polar orthorhombic (Pca21) ZrO2 with Y on 12.5% of the cation sites, Ge on 6.25% of the cation sites and compensating vacancies on 3.12% of the O sites (stress-free, one quasi-random Zr26Y4Ge2O62 cell) was studied in r2SCAN+rVV10 (remark: the polar phase is strongly distorted), where its ECN of Y equals 6.9, its average length of bonds to Y equals 2.286 Å, its ECN of Zr equals 6.4, its average length of bonds to Zr equals 2.136 Å, its ECN of Ge equals 4.4 and its average length of bonds to Ge equals 1.826 Å. The removal of one surface atom as W(g) on H adsorbed on clean W(110), coverage 10.6 nm⁻² (periodic surface cell, 0.85 nm² in area) was studied in r2SCAN+rVV10 (remark: not checked against measurements; an upper bound), where its removal energy at the easiest site found, with any ligands taken from the surface equals 9.87 eV. The reaction Al* + NH3(g) → Al(NH3)* at a top Al atom (originally bonded to 2 O and 2 F) on a-Al2O3 with 7.2 F/nm² (periodic surface cell, 1.11 nm² in area) was studied in ωB97M-V//r2SCAN+rVV10 (remark: not checked against measurements; a state may be metastable; one patch of a glass that a learned potential made; the surface is metastable, as it has a lower form), where its reaction energy of ligand uptake equals -1.21 eV. Within HSE06 on r2SCAN geometries, an O atom (bonded to 3 In; 2.76 Å from the defect) at an O vacancy holding one H (charge +1; as H on metal; the missing O was bonded to 3 In; nearest metals In at 2.0 Å, In at 2.1 Å, In at 2.2 Å, In at 3.7 Å and In at 3.7 Å) in amorphous In-Ga-O with In:Ga = 3:1 (remark: such values missed their lab check; a learned potential made the glass) is found to have a ¹⁷O C_Q of 6.48 MHz. the gas-phase reaction AlCl2F → AlClF + Cl was studied in a collision-limit estimate on CCSD(T)//PBE0-D3(BJ) with Lindemann falloff (remark: not checked against measurements), where its lg(k_upper / s⁻¹) at 300 °C, 100 Pa of N2 equals -30.0. Within ωB97M-V/C-PCM//B3LYP-D4, the cleavage of the Si–Sn bond by aqueous OH⁻ in the SiH2(OH)-SnH3 cluster model of SiGeSn (microsolvated by 3 extra waters, 1 mol/L etchant, direct reaction without forming an adduct, not the most favorable path found) (remark: this method missed its lab check) is found to have a Δ‡G at 25 °C (greatest increase from the reactants or any preceding local minimum) of 51.8 kJ mol⁻¹. A Zn atom (neighbours O at 1.97, 2.00, 2.10 and 2.18 Å; H at 1.70 Å; nearest metal In at 3.16 Å; 1.7 Å from the defect) at interstitial H (charge 0; as H on metal; nearest metals Zn at 1.7 Å, Zn at 2.0 Å, In at 2.9 Å, In at 3.0 Å and In at 3.2 Å) in amorphous phase of In-Ga-Zn-O with 3:1:1 cation stoichiometry was studied in HSE06 on r2SCAN geometries (remark: a learned potential made the glass; the structure isn't a minimum in HSE06; the isotropic part lacks core polarization; this form is never the stable one in HSE06), where its isotropic ⁶⁷Zn hyperfine coupling constant equals 20.2 MHz, its ⁶⁷Zn hyperfine tensor eigenvalue closest to zero equals 5.9 MHz, its principal value of A(⁶⁷Zn) with the second-largest magnitude equals 13.1 MHz and its largest-magnitude principal component of the zinc-67 hyperfine interaction equals 41.5 MHz. Within transition-state theory on PBE0-D3(BJ)//ωB97M-V with Lindemann falloff, the gas-phase reaction AlH2(hfac) → Al(hfac) + H2 (hfac: hexafluoroacetylacetonate) (remark: the same calculation in ωB97M-V missed its lab check on main-group rates) is found to have a log10 of the pressure-dependent rate constant in s⁻¹ at 300 °C and 100 Pa of N2 of -14.4.